First-principles data

- triclinic Pd$_2$Au$_4$In$_5$Sn$_3$ intermetallic (P1): PET-OMAD-S (machine-learned potential) (remark: doubtful: the cell and its end members may not have kept one structure) alloy formation enthalpy from the C2/m parent compounds PdAu$_2$Sn$_4$ and PdAu$_2$In$_4$ 1.798 meV/atom